Simulation summary

With PBE+U, we obtain for Gd₃Si₂P₄ (space group C2/c) a lattice constant a of 12.14 Å, a lattice constant b of 10.97 Å, a lattice constant c of 5.831 Å and a β of the conventional cell of 92.00 °.

With AM05, we obtain for KAgCl₃ (space group C2/c) (remark: doubtful: it includes the strain energy of another functional's geometry) an energy relative to the R-3c structure of 24.42 meV/atom.

Calculations on Sr₂MgAl₃ (space group Cm) with vdW-DF3-opt1 yield a calculated band gap of 0.00 eV.

Calculations on Ca₄ZnO₅ (space group I4) ((001) in-plane biaxial strain of +0.5%) with HSE06 yield a strain normal to the (001) plane of -0.349 %.